Calculated properties

Calculations on thallium mercury uranium bromide (TlHgUBr₆) (space group P3̄1c) with r2SCAN+U yield a V/N of 42.4 Å3/atom.
Calculations on Au2In2SeS3 (space group C2) with r2SCAN+rVV10 yield a calculated smallest direct gap of 1.23 eV and a calculated SOC-corrected band gap of 1.09 eV.